We ran r²SCAN on CaMgBeN2 (space group C2/m) and found that its calculated Kane energy at the minimum direct band gap is 0.00 eV.